DFT results

compound	case	theory	remark	change in conduction band offset at the top electrode relative to the stoichiometric interface [eV]
ferroelectric Pca2_1 Hf₀.₅Zr₀.₅O₂(001) film sandwiched between W(110) electrodes under short-circuit conditions	8 cation layers thick, ordered alloy, bcc W strained to match the film, abrupt interfaces, single domain, polarization relative to cubic fluorite, 1/2 extra F per outermost cation at the top interface, P pointing toward that interface	PBEsol on r²SCAN+rVV10 geometries	not checked against measurements	0.06